Computed values

cation-ordered wurtzite Zn3WN4, point defect V_W[0]
functional: r²SCAN+rVV10
net magnetic moment of the vacancy supercell relative to the pristine supercell: 0.00 μ_B

Br48 Er7 Na24 Y1 in #2
functional: r²SCAN+rVV10
remark: 4f levels left out
theoretical E_gap: 4.87 eV

B4 Sc1 W1(010) surface in #55
functional: r2SCAN
surface energy γ: 2.91 J m⁻²

N16 Zr15(13-1) surface in #2, slab: large
functional: r2SCAN
ΔE_H* (r2SCAN): -0.275 eV